## Co₂PdNi₅(112̄0) surface (R3m, #160), film 3.8 angstroms in thickness
PBEsol results
vacuum work function: 4.61 eV

## RhTeBr, neutral tellurium-site vacancy (V(Te)) in a sheet, 36-atom supercell
HISS results
remark: doubtful: a hybrid seldom loses a moment, so this one has probably kept a false state from its start
calculated maximum bandgap in the neighbourhood of the Fermi energy: 0.769 eV
calculated energy gap between occupied and unoccupied states: 0.769 eV
net μ_spin per cell: 0.000 μB
max. atomic spin moment ms: 0.815 μB